{"formula": "O at the Σ11 (113)[1-10] symmetric tilt grain boundary in fcc Cu", "case": "interstitial, 1.18 solute atoms per nm²", "xc": "LAK + Landauer transport", "remark": "the same calculation in r2SCAN missed its lab check on pure metals' clean boundaries; may not be converged", "excess specific resistance relative to the clean boundary [fΩ m²]": 0.108, "specific resistance [fΩ m²]": 0.175, "⟨R⟩, average electron reflection probability [%]": 16.6, "ballistic Landauer conductance per unit area [×10¹⁵ S/m²]": 0.9441}